According to r²SCAN, hexagonal Ru7As (space group P-6m2, No. 187) has a volume per atom of 13.7 Å^3/atom.

According to r²SCAN, orthorhombic Pt2Ba2Si (space group Immm, No. 71) has a density ρ of 9.01 g/cm³, an energy above the lowest-energy combination of other phases of 191 meV atom⁻¹, an energy of cohesion of 4.83 eV atom⁻¹ and a N(EF) of 0.59 per eV per atom.

At the r²SCAN level, triclinic Pb4GeS5 (space group P1, No. 1) shows a me* of 0.28 m_e.

At the r²SCAN level, orthorhombic Zr2SmF11 (space group Ibam, No. 72) shows a formation energy per atom of -4.16 eV atom⁻¹.

According to at 0 K, the Pockels tensor, NaZrTcH6 (space group R-3m) has a largest component of the clamped Pockels tensor of 0.00 pm/V, a constant-strain n³r normalised by the permittivity along the field for the most favourable direction of 0.00 pm/V and a maximum clamped electro-optic figure of merit n³r of 0.00 pm/V.

According to r²SCAN, NiAs-type IrSb has an intraband plasma energy at the r2SCAN level of 6.73 eV, a r2SCAN resistivity of a square wire of width 8 nm at 300 K of 32.0 μΩ·cm, a ρph(77 K) from Ziman's formula with r2SCAN of 4.98 μΩ·cm, a temperature coefficient of the phonon-limited resistivity at 300 K in r2SCAN of 0.342 % per K, a Drude relaxation time at 300 K (r2SCAN) of 4.7 fs and a maximum-to-minimum directional resistivity ratio of 1.43.

At the HSE06 level, hexagonal BeNaSb (space group P63/mmc, No. 194) (remark: without LO-TO splitting) shows an ω_max(Γ) of 540 cm-1.

At the r²SCAN level, Pd5ZnSe (space group P4/mmm) shows a magnetic moment of 0.00 μB per atom.